crystal & space group & method & volume [Å³/atom] \\
\hline
TaTi$_3$Rh$_4$Cu$_{16}$ & P$\bar{4}$3m, cubic & PET-OMat-S (machine-learned potential) & 12.9 \\
Cs$_2$InBr$_2$Cl$_3$ & Fmm2, orthorhombic & DFT-r2SCAN & 38.7 \\
ordered LaZnSi$_{0.25}$Ge$_{0.75}$ & C2, monoclinic & DFT-HSE06 & 23.0 \\
V$_4$Rh$_5$ & I4/mmm, tetragonal & r2SCAN+D3(BJ) & 13.3 \\
Co$_3$Ge$_4$ & C2/m, monoclinic & DFT-r2SCAN & 13.8 \\
ZrS2 & Fd-3m & DFT-HSE06 & 23.7 \\
Li2IrBr5Cl & P1 & r2SCAN+D3(BJ) & 23.4 \\
ordered ZrPtTeS$_{0.5}$Se$_{2.5}$ & Pm, monoclinic & rev-vdW-DF2 & 24.0 \\
Pt$_2$CuAl & I4/mmm, tetragonal & SOGGA & 13.5 \\
ordered CaMg$_5$Al$_{0.5}$InGa$_{0.5}$ & C2, monoclinic & DFT-PBEsol & 23.1 \\
Ti10Sn7 & P-31m & DFT-PBEsol & 18.6 \\
LaFeCN & P4/nmm, tetragonal & DFT-PBEsol & 11.9 \\
Ta$_2$Mn$_3$Ni & R$\bar{3}$m, rhombohedral & DFT-HSE06 & 12.7 \\
K$_2$Zn$_2$ScInCl$_{12}$ & C2, monoclinic & DFT-HSE06 & 28.4 \\
2H-YCuO$_2$ & - & DFT-PBEsol & 15.0 \\
CoPdNi$_3$ & R3m, rhombohedral & MACE-MPA-0 (machine-learned potential) & 12.1 \\
Rh$_4$PdPt$_3$O$_8$ & R$\bar{3}$m, rhombohedral & DFT-r2SCAN & 12.0 \\
NbRhAs2 & Pnma & MACE-MPA-0 (machine-learned potential) & 16.3 \\
Ti$_3$Cu$_4$Ge$_2$ & P$\bar{6}$2m, hexagonal & DFT-r2SCAN & 14.0 \\
Ag2GeSiS4 & Pmn21 & DFT-r2SCAN & 21.7 \\
Mg$_2$NiO$_4$ & Cmmm, orthorhombic & PET-OMat-S (machine-learned potential) & 10.3 \\
ordered LaIn$_{0.25}$Ga$_{0.75}$O$_3$ & P$\bar{1}$, triclinic & DFT-HSE06 & 12.4 \\
BaRhPdBi$_2$ & P2$_1$/m, monoclinic & SevenNet-0 (machine-learned potential) & 26.4 \\
Mn4Co2SnSi & P-4m2 & PET-OMat-S (machine-learned potential) & 12.3 \\